{"formula": "hexagonal Ru", "sg": "P63/mmc", "case": "freestanding [0001]-oriented nanowire, 1.22 nm in diameter,, 37-atom repeat unit", "xc": "PBEsol on rescaled r²SCAN geometries", "remark": "this method missed its lab check on elements' work functions", "workfunction ϕ [eV]": 4.70}
{"formula": "monoclinic ZrO2", "case": "La on the Zr site, charge +1, spin 1, about C1 symmetry, nucleus: La with 7 O at 2.32 to 2.42 Å, part of the defect, 2.35 Å from the atom with the most spin", "xc": "DD-PBE0 on HSE06 geometries", "remark": "a lower, rearranged state exists", "integrated spin magnetization in the atom's Voronoi volume [electrons]": 0.037}
{"formula": "gas-phase dissociative electron attachment e⁻ + SnMeI3 → SnMeI2 + I⁻", "xc": "CCSD(T)//ωB97X-D3(BJ)", "remark": "not checked against measurements", "0 K thermochemical limit for the reaction [eV]": -0.42}
{"formula": "gas-phase reaction SeH2 + H2O → SeH(OH) + H2", "xc": "ωB97M-V//PBE0-D3(BJ)", "remark": "not checked against measurements", "ΔrH(298 K) [kJ/mol]": 128.0, "reaction Gibbs free energy at 298 K and 1 bar [kJ/mol]": 132, "reaction Gibbs free energy at 500 K and 1 bar [kJ/mol]": 135, "reaction Gibbs free energy at 700 K and 1 bar [kJ/mol]": 136}